PBEsol run on amorphous SiO2 with 4.1 OH per nm², band of the antisymmetric Si-C stretch of CH3 bonded to Si (mixed with the rock of CH3 bonded to Si; skeletal bend at Si bonded to two C, N and O; one mode per cell) at the reacting site before the step O-H* + O-SiMe2(NMe2)* → (O)2SiMe2* + HNMe2 (earlier: SiMe2(NMe2)2 binds at O-H and loses NMe2 as HNMe2), 1.5 nm² cell (remark: not checked against measurements; one small patch, and a learned potential made the glass; rough, from few k-points) finished: IR band intensity per simulation cell (sum over both field directions parallel to the surface) = 250 km/mol
PBEsol run on bare Si(001) slab with the (2×1) reconstruction, band of the antisymmetric Si-H stretch of SiH3 bonded to Sn (one mode per cell) at the reacting site after the step SiH4(g) → SiH3* + H* (at the two atoms of one dimer (bare Si and bare Sn)), lateral cell size 2.4 nm² (remark: not checked against measurements; the product may have lower forms; rough, from few k-points) finished: IR band intensity per simulation cell (sum over both field directions parallel to the surface) = 69 km/mol